Simulation summary

According to r2SCAN meta-GGA, sigma-9 (114)[1-10] symmetric tilt grain boundary in bcc Mo containing Be (solute coverage of one atom per 0.84 nm²) (remark: only its sign was checked against measurements) has a Rice-Wang strengthening energy per solute atom (positive = strengthening, negative = embrittling), solute left at its as-cleaved site of -0.24 eV and a W_sep(segregated) − W_sep(clean), as-cleaved solute position of -0.05 J m⁻². At the GGA-PBEsol level, In at the symmetric [1-210] tilt grain boundary with (20-21) boundary plane in hcp Ru (solute coverage of one atom per 0.72 nm²) (remark: only its sign in r2SCAN was checked against measurements) shows a Rice-Wang change in work of separation per solute atom, solute at its most stable site on either fracture surface (negative if embrittling) of -1.62 eV. At the GGA-PBEsol level, Ru at the Σ19 (331)[1-10] symmetric tilt grain boundary in fcc Cu (one solute atom per 1.11 nm²) (remark: only its sign in r2SCAN was checked against measurements) shows a Rice-Wang change in work of separation per solute atom, solute at its most stable site on either fracture surface (negative if embrittling) of 0.18 eV.